- ferroelectric LiTaO₃ in R3c, No. 161, Sn substitutional on Li (Sn_Li): DD-RSH-CAM (remark: this charge state isn't settled) Sn–O nearest-neighbour bond length for charge +3 2.01 angstrom, off-center displacement of Sn (charge state +3) 0.10 angstrom, Sn–O nearest-neighbour bond length for charge +1 2.27 angstrom, off-center displacement of Sn (charge state +1) 0.30 angstrom
- YAG (Y₃Al₅O₁₂) in Ia-3d, No. 230, Sn substitutional on Y (Sn_Y): HSE06 Sn–O nearest-neighbour bond length for charge +1 2.15 angstrom, off-center displacement of Sn (charge state +1) 0.00 angstrom
- rock-salt MgO, Sn substitutional on Mg (Sn_Mg): DD-RSH-CAM Sn–O nearest-neighbour bond length for charge +2 2.04 angstrom, off-center displacement of Sn (charge state +2) 0.01 angstrom, Sn–O nearest-neighbour bond length for charge 0 2.29 angstrom, off-center displacement of Sn (charge state 0) 0.00 angstrom
- zircon-type HfSiO₄, Sn substitutional on Si (Sn_Si): r²SCAN (remark: this charge state isn't settled) Sn–O nearest-neighbour bond length for charge +1 1.85 angstrom, off-center displacement of Sn (charge state +1) 0.34 angstrom
- rhombohedral LiNbO₃ in R3c, No. 161, Sn substitutional on Li (Sn_Li): DD-RSH-CAM (remark: this charge state isn't settled) Sn–O nearest-neighbour bond length for charge +3 2.02 angstrom, off-center displacement of Sn (charge state +3) 0.05 angstrom, Sn–O nearest-neighbour bond length for charge +2 2.01 angstrom, off-center displacement of Sn (charge state +2) 0.08 angstrom, Sn–O nearest-neighbour bond length for charge +1 2.29 angstrom, off-center displacement of Sn (charge state +1) 0.27 angstrom
- B-Ta₂O₅, Sn substitutional on Ta (Sn_Ta): HSE06 (remark: this charge state isn't settled) Sn–O nearest-neighbour bond length for charge +1 1.93 angstrom, off-center displacement of Sn (charge state +1) 0.24 angstrom, Sn–O nearest-neighbour bond length for charge 0 1.99 angstrom, off-center displacement of Sn (charge state 0) 0.16 angstrom, Sn–O nearest-neighbour bond length for charge -1 1.97 angstrom, off-center displacement of Sn (charge state -1) 0.06 angstrom
- rhombohedral LaAlO₃ in R-3c, No. 167, Sn substitutional on Al (Sn_Al): HSE06 Sn–O nearest-neighbour bond length for charge +1 1.99 angstrom, off-center displacement of Sn (charge state +1) 0.00 angstrom
- B-Nb₂O₅, Sn substitutional on Nb (Sn_Nb): r²SCAN Sn–O nearest-neighbour bond length for charge +1 1.95 angstrom, off-center displacement of Sn (charge state +1) 0.19 angstrom, Sn–O nearest-neighbour bond length for charge 0 2.00 angstrom, off-center displacement of Sn (charge state 0) 0.16 angstrom, Sn–O nearest-neighbour bond length for charge -1 1.98 angstrom, off-center displacement of Sn (charge state -1) 0.12 angstrom
- ZrO2 in P42/nmc, Sn on Zr's site: HSE06 (remark: this charge state isn't settled) Sn–O nearest-neighbour bond length for charge +2 2.00 angstrom, off-center displacement of Sn (charge state +2) 0.07 angstrom, Sn–O nearest-neighbour bond length for charge 0 2.00 angstrom, off-center displacement of Sn (charge state 0) 0.01 angstrom, Sn–O nearest-neighbour bond length for charge -2 2.35 angstrom, off-center displacement of Sn (charge state -2) 0.00 angstrom
- tetragonal BaTiO₃ in P4mm, No. 99, Sn substitutional on Ti (Sn_Ti): DD-RSH-CAM (remark: the perfect host is probably unstable at 0 K; this charge state isn't settled) Sn–O nearest-neighbour bond length for charge +1 2.03 angstrom, off-center displacement of Sn (charge state +1) 0.11 angstrom, Sn–O nearest-neighbour bond length for charge 0 2.03 angstrom, off-center displacement of Sn (charge state 0) 0.11 angstrom